Simulation summary

[PET-MAD-S 1.6+D3(BJ) (machine-learned potential)] CdHgSeTe in I2_12_12_1: volume = 32 Å³/atom
[DFT (r2SCAN)] Sc2NiAs in Amm2, ε_biax = -2% in the (001) plane: density of states within about 0.2 eV of the Fermi level = 0.522 states/eV per atom, mean Fermi velocity = 3.116 10⁵ m/s, energy relative to the unstrained cell = 9.775 meV/atom, mean in-plane stress, positive in tension = -4.580 GPa